r2SCAN meta-GGA gives Ti on the Sc site at the coincidence interface between Al3Sc(111) and O-terminated α-quartz SiO2(0001) (1 solute per 0.87 nm², 3:4 surface unit cell match, twist angle 30°, SiO2 strain 1.7% and 1.7%) (remark: not checked against measurements; an idealized interface, with no sites tried inside the SiO2; the partner has distorted; a lower structure may exist) an E_seg at the most stable segregation site, relative to a substitutional site in bulk Al3Sc (negative if bound) of -0.20 eV.